DFT results

Crystal  Symmetry  Case  Functional  DOS near EF (about ±0.2 eV) [states/eV per atom]
tetragonal Ba4AuZn  P4/mmm, #123  lattice fixed to that of Ba4CuZn  optPBE-vdW  1.135